Computed values

Formula, System, Theory, Remark, Result
Nb_6 on clean MgO(100), "lowest-energy structure found, unreacted with the surface", HSE06+D3(BJ)//r²SCAN+rVV10, the same calculation in r2SCAN+rVV10 missed its lab check, Eb = [n E_adatom/slab − E_cluster/slab − (n − 1) E_slab]/n 2.64 eV; mean adsorption energy per atom relative to free atoms (positive = exothermic) 4.45 eV; binding energy relative to separate adsorbed clusters of 4 and 2 atoms (positive if bound) 3.27 eV
Al(C2H5)2(C5H7O2) on the Al-terminated Ni2Al3(10-11) surface, acac: acetylacetonate, r²SCAN+rVV10//rev-vdW-DF2, the same calculation in rev-vdW-DF2 missed its lab check, "E_ads (negative if bound) -2.98 eV; E_f (vs. Al(s), CH4(g), H2O(g), H2(g)) 4.16 eV"
Ga2O3 with an amorphous structure, "O atom (of a hydroxyl; neighbours Ga at 1.96 Å (which has 5 O), Ga at 1.97 Å (6 O), Ga at 2.33 Å (5 O); H at 0.966 Å; 0.97 Å from the defect) at interstitial H (charge -1; as a hydroxyl; nearest metals Ga at 2.5 Å, Ga at 2.6 Å, Ga at 2.9 Å, Ga at 3.2 Å and Ga at 3.2 Å)", HSE06 ΔSCF on r²SCAN geometries, "a learned potential made the glass; it may ionize in a larger cell; metals trap two of the electrons; without the cell's charged background, about 0.2 eV higher per unit of positive charge", O 1s BE shift vs. mean O BE of the defect-free film 1.02 eV
bare Ta(110) surface, "C atom (bonded to 3 H and Si; one of 3 alike) of intact adsorbed SiMe3(NMe2), coverage 0.81 × 10¹⁴ cm⁻²", r²SCAN ΔSCF on r²SCAN+rVV10 geometries, "its lab check passed, but had no case like this; the hole is probably overscreened in this small cell; a charge-transfer final state, so the main line may lie higher", C 1s core-level binding energy relative to EF (calibrated against one experimental peak) 285.31 eV
unsupported (-111) nanosheet comprising 6 cationic layers of m-Hf0.5Zr0.5O2 (P21/c), "Hf and Zr in alternate planes, bare, doped with 1 Ta for Hf and 1 N for O per 44 Å² cell, dopants in the outermost cation layer", LDA on r²SCAN+rVV10 geometries, the same calculation in r2SCAN+rVV10 missed its lab check, Ta dopant segregation energy from the center of the film (negative favors segregation) -0.431 eV per Ta
"aqueous conversion of [Ba(C6H6O7)(H2O)8] (distorted bicapped square antiprismatic, singlet, ligand bound by 1 alcohol OH and 1 carboxyl O, protonated at carboxyl O and coordinated alcohol O) to [Ba(C6H6O7)(H2O)5] (pentagonal bipyramidal, singlet, ligand bound by 2 carboxyl O, protonated at alcohol O and carboxyl O)", "balanced by liquid water; ligand, in any protonation state: citrate", r²SCAN-D4/SMD//B3LYP-D4 with no outer waters, not checked against measurements, ΔG⦵ at 25 °C -18.0 kJ/mol
"w-Al0.67Sc0.33N(0001) capacitor (W(110) electrodes, shorted, V = 0)", "8 cation planes thick, ordered alloy with zigzag chains of the rarer cation, bcc W strained to fit the film, abrupt single-domain model, with 1 N added for each outermost cation at its top interface, polarized toward the top interface", LDA on r²SCAN+rVV10 geometries, not checked against measurements; includes any change in the interface's reconstruction, "excess-N formation energy E_f relative to the stoichiometric interface (μN from N2 at 0 K, uncorrected) -2.24 eV per N added"
AlN (0001) face with adsorbed fluorine (F/top-layer Al atomic ratio = 0.75), "surface Al atom (bonded to 3 N, and to C of the adsorbate; 1.7 Å below the adsorbate-free surface's top heavy atom; Al-N 1.90 to 1.91 Å, Al-adsorbate C 2.08 Å) beside intact adsorbed GaMe3, coverage 1.00 × 10¹⁴ cm⁻²", PBEsol ΔSCF on r²SCAN+rVV10 geometries, "its lab check passed, but had no case like this; the slab has an unscreened polarization field; the slab's own field lowers the top's lines by roughly 0.55 eV against the substrate's; its calibration, in a metal, may not carry over; at best metastable, as a reacted form is lower; a bond of the surface opens", binding energy Eb of the aluminum 2p3/2 level with respect to the vacuum level of the surface without adsorbates (calibrated to one measured line) 79.74 eV